Simulation summary

r²SCAN run on amorphous-phase InGaZnO4, O atom (bonded to 1 In and 2 Ga; 3.68 Å from the defect) at interstitial H (charge +1; as a hydroxyl; nearest metals Ga at 2.6 Å, In at 2.6 Å, Zn at 2.6 Å, Zn at 2.9 Å and Ga at 3.2 Å) (remark: not checked against measurements; a learned potential made the glass; includes a lasting rearrangement of the glass; without the cell's charged background, about 0.2 eV higher per unit of positive charge; with the core hole its sign may differ) finished: initial-state contribution to the O 1s binding energy shift from the average over O atoms in the defect-free film = -0.29 eV, initial-state ΔBE(O 1s) vs. the same atom without the defect = -0.18 eV